Simulation summary

| crystal | case | theory | remark | result |
|---|---|---|---|---|
| Cl-covered Si(001)-2×1, with one C atom just under the site | reaction H2(g) + Cl* → H* + HCl(g) (exchange with a surface group; the two bonds swap partners) at a surface Si atom, 2.36 nm² cell | transition-state theory on HSE06-D3(BJ)//r2SCAN+rVV10 | not checked against measurements | lg(r/s⁻¹) per free surface site, gas → TS, 1 Torr, 400 °C -10.2; lg(r/s⁻¹) per free surface site, gas → TS, 1 Torr, 600 °C -6.9; lg(r/s⁻¹) per free surface site, gas → TS, 1 Torr, 800 °C -4.9; lg(r/s⁻¹) per free surface site, gas → TS, 1 Torr, 1000 °C -3.4 |
| SiO2(101) surface (α-cristobalite) bearing 4.9 OH/nm² as single silanols | reaction O-BCl2* + H2O → O-BCl(OH)* + HCl (co-reactant's ligand exchange; following O-H* + BCl3 → O-BCl2* + HCl; the grafted B is bonded to one O of the surface), 1.63 nm² supercell | transition-state theory on ωB97M-V//r2SCAN+rVV10 with a CCSD(T) cluster correction | r2SCAN+rVV10 missed its lab check on barriers | lg(r/s⁻¹) per free surface site, gas → TS, 1 Torr, 100 °C 4.4; lg(r/s⁻¹) per free surface site, gas → TS, 1 Torr, 200 °C 3.5; lg(r/s⁻¹) per free surface site, gas → TS, 1 Torr, 300 °C 3.0; lg(r/s⁻¹) per free surface site, gas → TS, 1 Torr, 400 °C 2.6; base-10 logarithm of the rate constant (s⁻¹) at 100 °C, with the adsorbed state as the initial state 5.3; base-10 logarithm of the rate constant (s⁻¹) at 200 °C, with the adsorbed state as the initial state 6.8 |
| α-AlF3(01-12) at the pentacoordinated surface site | ligand transfer F* + SiCl4 → Cl* + SiFCl3, which hands Cl to a top Al atom (originally bonded to 5 F), 1.92 nm² supercell | transition-state theory on ωB97M-V//r2SCAN+rVV10 | r2SCAN+rVV10 missed its lab check on barriers; the products lie above the transition state | log10 of the pseudo-first-order rate constant in s⁻¹ per free site, from the gas at 1 Torr and 150 °C 4.4; log10 of the pseudo-first-order rate constant in s⁻¹ per free site, from the gas at 1 Torr and 250 °C 3.6; log10 of the pseudo-first-order rate constant in s⁻¹ per free site, from the gas at 1 Torr and 350 °C 3.1; base-10 logarithm of the forward rate constant in s⁻¹ at 150 °C, with the adsorbed state as the initial state 8.7; base-10 logarithm of the forward rate constant in s⁻¹ at 250 °C, with the adsorbed state as the initial state 9.3; base-10 logarithm of the forward rate constant in s⁻¹ at 350 °C, with the adsorbed state as the initial state 9.7 |
| Ge(110), with one H on each top Ge atom | etch step (*Ge)(*GeH)2GeH + HF(g) → (*Ge)(*GeH)2GeF + H2(g) (HF replacing H), 1.36 nm² cell | transition-state theory on HSE06-D3(BJ)//r2SCAN+rVV10 | r2SCAN+rVV10 missed its lab check on barriers | common logarithm of the rate in s⁻¹ per empty site for crossing the barrier from the gas at 1 Torr and 25 °C -20.1; common logarithm of the rate in s⁻¹ per empty site for crossing the barrier from the gas at 1 Torr and 250 °C -10.0; common logarithm of the rate in s⁻¹ per empty site for crossing the barrier from the gas at 1 Torr and 600 °C -4.5; log10 of the forward rate constant (s⁻¹) at 25 °C, starting from the adsorbed reactant -13.6 |
| Si(001)-2x1:H containing one Ge atom in the subsurface position right below the reaction site | reaction SiCl2(g) + H* → SiHCl2* (insertion in a surface bond) at a surface Si atom, 2.36 nm² supercell | transition-state theory on r2SCAN+rVV10 | not checked against measurements | lg(r/s⁻¹) per free surface site, gas → TS, 1 Torr, 400 °C 1.4; lg(r/s⁻¹) per free surface site, gas → TS, 1 Torr, 600 °C 1.4; lg(r/s⁻¹) per free surface site, gas → TS, 1 Torr, 800 °C 1.5; lg(r/s⁻¹) per free surface site, gas → TS, 1 Torr, 1000 °C 1.6; base-10 logarithm of the rate constant (s⁻¹) at 400 °C, with the adsorbed state as the initial state 8.2; base-10 logarithm of the rate constant (s⁻¹) at 600 °C, with the adsorbed state as the initial state 9.1 |
| clean Si(001)-2×1 with rebonded SB steps | reaction SiH4(g) → SiH3* + H* (dissociative adsorption) at two neighbouring rebonded atoms at a step's foot (bare Si and bare Si), 4.73 nm² cell | transition-state theory on rev-vdW-DF2//r2SCAN+rVV10 | r2SCAN+rVV10 missed its lab check on barriers; the steps were kept buckled, though a level form with spins is lower in some methods | lg(r/s⁻¹) per free surface site, gas → TS, 1 Torr, 400 °C 4.3; lg(r/s⁻¹) per free surface site, gas → TS, 1 Torr, 600 °C 4.0; lg(r/s⁻¹) per free surface site, gas → TS, 1 Torr, 800 °C 3.9; lg(r/s⁻¹) per free surface site, gas → TS, 1 Torr, 1000 °C 3.9; base-10 logarithm of the rate constant (s⁻¹) at 400 °C, with the adsorbed state as the initial state 10.5; base-10 logarithm of the rate constant (s⁻¹) at 600 °C, with the adsorbed state as the initial state 10.8 |
| LaF3 (0001) | ligand transfer F* + Hacac → acac* + HF, which hands acac to a top La atom (originally bonded to 9 F), 1.33 nm² supercell | transition-state theory on RPBE//r2SCAN+rVV10 | r2SCAN+rVV10 missed its lab check on barriers; a higher saddle may lie on the way; a lower path may exist; other bonds change too; the products lie above the transition state | log10 of the pseudo-first-order rate constant in s⁻¹ per free site, from the gas at 1 Torr and 150 °C -9.6; log10 of the pseudo-first-order rate constant in s⁻¹ per free site, from the gas at 1 Torr and 250 °C -7.7; log10 of the pseudo-first-order rate constant in s⁻¹ per free site, from the gas at 1 Torr and 350 °C -6.4 |
| adsorbate-free rutile SnO2(110) | etch step CH3F(g) → CH3 (on 1 O) + F (on 1 Sn) (CH3F breaking its C-F bond), cell area 1.29 nm² | transition-state theory on RPBE//r2SCAN+rVV10 | not checked against measurements; sensitive to the slab's thickness | common logarithm of the rate in s⁻¹ per empty site for crossing the barrier from the gas at 1 Torr and 250 °C -11.0; common logarithm of the rate in s⁻¹ per empty site for crossing the barrier from the gas at 1 Torr and 600 °C -5.5; log10 of the forward rate constant (s⁻¹) at 25 °C, starting from the adsorbed reactant -13.1; log10 of the forward rate constant (s⁻¹) at 250 °C, starting from the adsorbed reactant -2.5 |